DFT results

Pt2ScInTe5 [P-3m1] by r2SCAN+rVV10 → formation energy per atom -0.72 eV per atom
Co-Ru compound CoRu5 [P-6m2] by r2SCAN meta-GGA → formation energy per atom 0.07 eV per atom
cobalt hafnium selenide CoHf2Se6 [C2/m] by r2SCAN+rVV10 → formation energy per atom -1.11 eV per atom
Cu4FeIn8Mn3O20 [Pm] by r2SCAN+U → formation energy per atom -1.67 eV per atom
Mo-Fe-Be compound MoFeBe [Imma] by r2SCAN meta-GGA → formation energy per atom -0.09 eV per atom
nickel indium oxide NiIn2O5 [P-1] by r2SCAN+U → formation energy per atom -1.40 eV per atom
Ba3CaGeN4 [P-62c] by r2SCAN meta-GGA → formation energy per atom -0.49 eV per atom
HfGe2N4 [P63/mmc] by r2SCAN meta-GGA → formation energy per atom -0.58 eV per atom
La2TiAu4O2 [P4/mmm] by r2SCAN meta-GGA → formation energy per atom -1.47 eV per atom
O5Pd2SiZn [P4/nmm] by r2SCAN meta-GGA → formation energy per atom -1.43 eV per atom
Mn-Fe-Pt compound Mn3Fe2Pt3 [R-3m] by r2SCAN meta-GGA → formation energy per atom -0.26 eV per atom
lanthanum iron ruthenium germanide LaFeRuGe2 [I-4m2], spin-restricted by r2SCAN meta-GGA → formation energy per atom -0.47 eV per atom
hafnium titanium selenide HfTiSe3 [Pnma] by r2SCAN+rVV10 → formation energy per atom -1.44 eV per atom
Ti-Hg compound TiHg [P4/mmm] by r2SCAN meta-GGA → formation energy per atom -0.12 eV per atom
indium tin oxide In2SnO5 [P1] by r2SCAN+rVV10 → formation energy per atom -1.87 eV per atom
Fe2AlSb [P3m1] by r2SCAN+rVV10 → formation energy per atom 0.00 eV per atom
bismuth vanadium oxide Bi2VO4 [P21/c] by r2SCAN+U+rVV10 → formation energy per atom -1.52 eV per atom
BCTh2 [Cmcm] by r2SCAN meta-GGA → formation energy per atom -0.30 eV per atom
CuI5P [P3] by HSE06+D3 → formation energy per atom -0.06 eV per atom
tungsten nickel phosphide WNi3P4 [C2/m] by r2SCAN+rVV10 → formation energy per atom -0.39 eV per atom
As3Ba2Fe2PZn2 [P4mm] by r2SCAN meta-GGA → formation energy per atom -0.78 eV per atom
B4MnNb2SiV5 [Imm2] by r2SCAN meta-GGA → formation energy per atom -0.55 eV per atom
niobium molybdenum carbide Nb3Mo2C [P21/m] by r2SCAN meta-GGA → formation energy per atom -0.29 eV per atom
manganese hafnium tantalum nitride MnHf2TaN5 [P1] by r2SCAN meta-GGA → formation energy per atom -1.41 eV per atom
molybdenum oxide Mo3O5 [C2/m] by r2SCAN+U → formation energy per atom -1.84 eV per atom
nickel palladium thallium hydride NiPd11Tl4H3 [P4mm] by r2SCAN meta-GGA → formation energy per atom -0.23 eV per atom
mercury cadmium telluride HgCd3Te4 [I-42m] by r2SCAN+rVV10 → formation energy per atom -0.43 eV per atom
GeN4Zr2 [Cmce] by r2SCAN meta-GGA → formation energy per atom -1.24 eV per atom
iridium vanadium oxide Ir2VO7 [P4/nmm] by r2SCAN+rVV10 → formation energy per atom -1.16 eV per atom
La-Pd-Cu compound LaPdCu2 [Cmcm] by r2SCAN+rVV10 → formation energy per atom -0.37 eV per atom
GeMo2O7 [P21/c] by r2SCAN+rVV10 → formation energy per atom -2.02 eV per atom
Au2AlP3S12 [P-42m] by rev-vdW-DF2 → formation energy per atom -0.26 eV per atom